Computed values

Formula, Case, Theory, Remark, Energy of the transition state relative to the gas-phase reactant [eV]
the reaction (CH3)2NNH2* → CH3N(CH2)NH2* + H* on Ru(0001) precovered with 5.9 Cl per nm², 1.02 nm² cell, rev-vdW-DF2, this method missed its lab check on clean surfaces' barriers; any barrier to entering the layer is left out, -0.95
the reaction HCOOH* → HCOO* + H* on Mo(110) precovered with 1.1 PhMe per nm², 1.75 nm² cell, optB88-vdW//rev-vdW-DF2, the same calculation in rev-vdW-DF2 missed its lab check on clean surfaces' barriers; any barrier to entering the layer is left out, -1.11
RhCl(PF₃)₂(ads) → Rh(PF₃)₂(ads) + Cl(ads) on Rh(211) at a CH₃ precoverage of 7.9 nm⁻², 1.78 nm² cell, optB88-vdW//rev-vdW-DF2, "the same calculation in rev-vdW-DF2 missed its lab check on clean surfaces' barriers; the barrier may be too high, as the path starts above the reactants' lowest state; the saddle has no imaginary mode on a rigid slab; the layer rearranges into a higher form than its reference, and a lower one may exist; the search may have missed a lower arrangement of the layer", -0.20
HCOOH(ads) → COOH(ads) + H(ads) on Ir(211) at a CH₂CHCH₂ precoverage of 1.8 nm⁻², 1.09 nm² cell, rev-vdW-DF2, this method missed its lab check on clean surfaces' barriers; any barrier to entering the layer is left out, -0.93